dissociative electron ionisation of an isolated CoOBr2 molecule into CoBr2⁺, atomic oxygen and 2 outgoing electrons by ωB97M-V//ωB97X-D3(BJ) (remark: not checked against measurements; unsure, as CCSD(T) disagrees; a ground state's spin is unsure) -> minimum energy thermochemically required for the reaction at 0 K 11.82 eV